Fe2Pd7 (Fmmm)
functional: r2SCAN meta-GGA
cell volume per atom: 14.5 Å3/atom

Rh6SnSb (Fm-3m)
functional: r2SCAN meta-GGA
ε′(633 nm): 0.01
Im(ε) at 633 nm: 35

Ce5B2N6 (C2/m)
functional: r2SCAN meta-GGA
net magnetization: 0.31 μB/atom

NaCu3Te2 (R-3m)
functional: r2SCAN meta-GGA
m*_DOS (electrons): 0.12 m_0
electron effective density of states (Nc) at 300 K: 1e+18 per cm³
energy separation between the two lowest conduction bands: 1.15 eV
effective hole mass: 1.2 m_0
mdh*: 2.9 m_0
effective valence band density of states (300 K): 1.2e+20 per cm³